Task: estimate the MPB, on r2SCAN with the gap of HSE06 result for Na2LiCa3Mg3Sb2AsTe3 (P31m).
Answer: least pitch of two waveguides at 532 nm 428 nm

Q: What does r2SCANh give for BeThO3 (Pm-3m)?
A: The electronic permittivity is 5.10, the lowest optical vibration at Γ is 77 cm⁻¹ and the highest vibration at Γ, with the longitudinal shift is 722 cm⁻¹.

Task: estimate the hybrid DFT (HSE06) result for HfGeBr3Cl3 (R3, no. 146).
Answer: theoretical least direct gap 3.89 eV

Task: estimate the r2SCAN, of the electrons alone, at long wavelengths result for Y2O2Te (yttrium oxytelluride) (P-3m1, no. 164).
Answer: birefringence 0.026 and refractive index 2.439

Task: estimate the full matrix elements in PBEsol, on HSE06's bands result for spinel ZnGa2O4 (Fd-3m) (carriers: electrons).
Answer: electron mobility from full matrix elements 370 cm²/(V s)

Q: What does hybrid DFT (HSE06) give for gamma-manganese(II) selenide?
A: The net magnetic moment is 0.0 μB/atom.

Q: What does DFT (r2SCAN) give for SiC (carborundum) (P-3m1, no. 164)?
A: The shear modulus is 191 GPa and the Young's modulus is 443 GPa.
Measurements on SiC (hexagonal, P63mc) find a Young's modulus of 480 GPa (293 K). Measurements on SiC (phase not stated) find a shear modulus of 187 GPa (ceramic).

Q: What does DFT (r2SCAN) give for TmSiO (R-3m, no. 166)?
A: The density is 7.18 g/cm³.